Computed values

| crystal | case | functional | remark | result |
|---|---|---|---|---|
| monoclinic HfO2 | substitutional yttrium impurity at the hafnium site neighboring a substitutional yttrium impurity at the hafnium site (Y_Hf–Y_Hf), charge -1, spin 1/2, about C1 symmetry, nucleus: Y with 7 O at 2.17 to 2.34 Å, part of the defect, 2.33 Å from the atom with the most spin | PBEsol on HSE06 geometries | a lower, rearranged state exists; the isotropic part lacks core polarization | isotropic HFCC of ⁸⁹Y 3.12 MHz; ⁸⁹Y uniaxial hyperfine constant (A∥ − a_iso)/2 0.05 MHz |
| SiO2 on 4H-SiC(11-20) | Si atom (bonded to 3 O at 1.58 to 1.68 Å and 1 Si at 2.33 Å; 1.4 Å from the defect's centre; 1.6 Å into the amorphous SiO2 from the interface) at an O vacancy (charge 0; 2.0 Å into the amorphous SiO2 from the interface) in a stack | PBEsol ΔSCF on HSE06 geometries | atoms' shifts narrowly missed their lab check; one small model of the interface; the frozen core made Si's shifts 12% too large in test molecules | Si 2p binding energy shift with respect to the same atom without the defect -0.78 eV; Si 2p core-level shift in the initial-state approximation, with respect to the same atom in the absence of the defect -0.29 eV; final-state component of the Si 2p CLS vs. the same atom in the defect-free cell -0.49 eV |
| Ga2O3 in the amorphous phase | Ga atom (bonded to 4 O; 3.63 Å from the defect) at interstitial H (charge -1; as a hydroxyl; nearest metals Ga at 2.4 Å, Ga at 2.5 Å, Ga at 2.7 Å, Ga at 2.9 Å and Ga at 3.2 Å) | LAK on r²SCAN geometries | such values missed their lab check; a learned potential made the glass; metals trap two of the electrons; includes a lasting rearrangement of the glass | ⁷¹Ga QCC (C_Q) 7.7 MHz |
| MeOH adsorbed on GaN(10-10), with one F on each top Ga and one H on each top N | coverage 1.01 per nm², intact | r²SCAN+rVV10 | - | adsorbate net charge from Bader analysis 0.04 e; ΔE_vac on adsorption -0.63 eV |